Calculated properties

| Crystal | Case | Theory | Remark | Absolute IR intensity A per cell (E-field perpendicular to the surface) [km/mol] |
|---|---|---|---|---|
| β-Si3N4(0001) with 6.0 NH2/nm² and 6.0 NH/nm² | band of the antisymmetric C-H stretch of CH3 bonded to C (2 modes per cell) at the reacting site after the step N-H* + Ru(EtCp)(dmpd) → N-Ru(EtCp)* + Hdmpd (dmpd = 2,4-dimethylpentadienyl), 1.5 nm² per periodic cell | PBEsol | not checked against measurements; the product may have lower forms | 7.8 |
| (101)-oriented alpha-cristobalite SiO2 with 4.9 Q3 Si-OH surface sites per nm² | band of the Si-O stretch of OH bonded to Si (mixed with the motion of the slab's own bonds; the lower in wavenumber of 2 such; one mode per cell) at the reacting site before the step Al-O-H* + Hf(NMe2)4 → Al-O-Hf(NMe2)3* + HNMe2 (earlier: AlMe3 monomer binds at O-H and loses Me as CH4, then H2O replaces the grafted group's Me with OH, releasing CH4 (twice)), 1.6 nm² per periodic cell | PBEsol | not checked against measurements | 11 |
| a-InGaZnO4 surface at a coverage of 6.9 OH/nm² | band of the O-H stretch of OH bonded to Ga (one mode per cell) at the reacting site before the step O-H* + O-Si(SiCl3)Cl2* → (O)2Si(SiCl3)Cl* + HCl (earlier: Si2Cl6 binds at O-H and loses Cl as HCl; SiCl3 = trichlorosilyl), 1.2 nm² per periodic cell | PBEsol | not checked against measurements; one small patch, and a learned potential made the glass | 5.4 |
| clean Mo(110) surface | band of the bend of CH bonded to two C and three Mo (mixed with the C-C stretch of C bonded to three C and Mo; the 4th highest in wavenumber of 4 such; one mode per cell) at the reacting site after the step Pt(MeCp)Me3 → Pt(MeCp)Me2* + Me*, 1.1 nm² per periodic cell | PBEsol | not checked against measurements; other bonds also changed, which the equation doesn't show; the product may have lower forms | 0.2 |
| clean Si0.25Ge0.75(001) (2 × 1) | band of the antisymmetric Ge-H stretch of GeH3 bonded to Si (one mode per cell) at the reacting site after the step GeH4(g) → GeH3* + H* (at the two atoms of one dimer (bare Si and bare Si)), 2.5 nm² per periodic cell | PBEsol | not checked against measurements; the product may have lower forms | 0.3 |
| clean Ru(0001) surface | band of the Ru-C stretch of C bonded to O and Ru (one mode per cell) at the reacting site before the step W(CO)5* → W(CO)4* + CO* (earlier: W(CO)6 dissociates at its bond to CO), 1.0 nm² per periodic cell | r2SCAN+rVV10 | not checked against measurements | 0.3 |
| (10-10) face of GaN whose topmost Ga atoms each carry one NH2 and whose topmost N atoms each carry one H | band of the Ga-N stretch of NH2 bonded to Ga (4 modes per cell) at the reacting site before the step N-H* + HfCl4 → N-HfCl3* + HCl, 1.0 nm² per periodic cell | PBEsol | not checked against measurements | 58 |
| unpassivated Si(100) reconstructed into asymmetric dimers with p(2×2) periodicity | band of the skeletal bend at N bonded to two C and Hf (mixed with the motion of the slab's own bonds; skeletal bend at Hf bonded to three N and two Si; 2 modes per cell) at the reacting site after the step Hf(NEtMe)4 → Hf(NEtMe)3* + NEtMe*, 1.2 nm² per periodic cell | r2SCAN+rVV10 | not checked against measurements; the product may have lower forms | 2.5 |
| one-third dissociated H2S monolayer on zinc-blende ZnS(110) (one molecule per surface Zn, fragments SH and H) | band of the rock of CH3 bonded to Si (mixed with the antisymmetric Si-C stretch of CH3 bonded to Si; the 3rd highest in wavenumber of 3 such; 2 modes per cell) at the reacting site after the step S-H* + SiMe3(NMe2) → S-SiMe3* + HNMe2, 1.2 nm² per periodic cell | r2SCAN+rVV10 | not checked against measurements; the product may have lower forms | 0.1 |
| hydroxylated monoclinic HfO2(-111), with 2.3 terminal OH and 2.3 bridging OH per nm² | band of the bend of OH bonded to two Hf (the lower in wavenumber of 2 such; 2 modes per cell) at the reacting site after the step O-H* + MoF6 → O-MoF5* + HF, 1.3 nm² cell | r2SCAN+rVV10 | not checked against measurements; other bonds also changed, which the equation doesn't show; the product may have lower forms | 28 |
| TiN(111), with a full layer of F in the places of the next N | band of the symmetric Ti-F stretch of F bonded to three Ti (the higher in wavenumber of 2 such; one mode per cell), 0.9 nm² per periodic cell | rev-vdW-DF2 | not checked against measurements; an idealized termination | 110 |
| adsorbate-free anatase TiO2(101) | band of the Mo-O stretch of O bonded to Mo and two Ti (mixed with the symmetric Mo-O stretch of O bonded to Mo and Ti; one mode per cell) at the reacting site after the step MoO2Cl* → MoO2* + Cl* (earlier: MoO2Cl2 dissociates at its bond to Cl), 1.2 nm² per periodic cell | r2SCAN+rVV10 | not checked against measurements; the product may have lower forms; less sure, as it couples to atoms that were held | 28 |
| (0001)-oriented α-Al2O3 with a hydroxylated surface (15.3 bridging OH sites/nm²) | band of the rock of CH3 bonded to Si (mixed with the bend of OH bonded to two Al; the highest in wavenumber of 3 such; 3 modes per cell) at the reacting site before the step O-SiMe3* + TiCl4 → O-TiCl3* + SiMe3Cl (earlier: SiMe3(NMe2) binds at O-H and loses NMe2 as HNMe2), 1.4 nm² per periodic cell | r2SCAN+rVV10 | not checked against measurements | 20 |
| hydroxylated MgO(111) at a bridging-OH coverage of 13.1 per nm² | band of the skeletal bend at N bonded to two C and Hf (mixed with the antisymmetric Hf-N stretch of N bonded to two C and Hf; rock of CH3 bonded to N; one mode per cell) at the reacting site after the step O-H* + Hf(NMe2)4 → O-Hf(NMe2)3* + HNMe2, 0.9 nm² per periodic cell | r2SCAN+rVV10 | not checked against measurements; the product may have lower forms | 4.1 |
| bare Cu(111) | band of the antisymmetric Cu-O stretch of O bonded to three Cu (2 modes per cell) at the reacting site after the step MoO2Cl2 → MoOCl2* + O*, 0.9 nm² cell | rev-vdW-DF2 | not checked against measurements; the product may have lower forms | 0.0 |